Sc₅Ru₄In(110) surface (space group P4/mmm), 9.1 Å thick / r2SCAN+D3(BJ)-ATM / WF: 4.03 eV
ZrVTe₄, Va_Zr⁰ in a sheet, 36 atoms/cell / DFT (PBEsol) / WF: 4.92 eV
Au₃InSb₂(100) surface (space group I4/mmm), 7.9 Å thick / SOGGA / WF: 4.60 eV
MnAsSe, (001) film, about 8 Å thick (on the ordered crystal's own axes) / HSE06 hybrid DFT (remark: doubtful) / WF: 4.63 eV
Ta₂NbCo₉(0001) surface (space group R3̄m), 12.3 Å thick / r2SCAN meta-GGA / WF: 4.99 eV
Co₄Cu(101) surface (space group I4/m), 8.9 Å thick / DFT (PBEsol) / WF: 4.34 eV
Sr₂CuFeO₃S(100) surface (space group P4/nmm), 5.8 Å thick / DFT (PBEsol) / WF: 3.32 eV
Pd7Al3 (space group C2/m), (110) surface, 7.7 Å film / HSE06 hybrid DFT / WF: 4.47 eV
HfZrTa₂Si₂, (100)-oriented slab, ≈8-Å-thick layer / HISS / WF: 4.24 eV
V₂NbTa₂C₅(110) surface (space group I4/mmm), 6.5 Å thick / r2SCAN meta-GGA / WF: 3.66 eV
Co3PtNi2 (space group I41/amd), (001) surface, 15.8 Å film / SOGGA / WF: 4.71 eV
TlNiO3 (space group Pnma), (100) surface, 8.0 Å film / DFT (PBEsol) (remark: doubtful) / WF: 6.05 eV
Ta₂MoN₃(110) surface (space group Pmc2₁), 8.2 Å thick / HISS / WF: 3.78 eV
AgCrTe₂(101̄0) surface (space group R3̄m), 5.7 Å thick / WC / WF: 4.84 eV
LaIr₄Ge₆, (001)-oriented slab, film thickness ~9 Å, plane indexed on the ordered lattice, Pb replacing the outermost Ge atoms / HSE12s+SOC / WF: 4.30 eV
HfSbTe(100) surface (space group Immm), 5.8 Å thick / r2SCAN meta-GGA / WF: 3.96 eV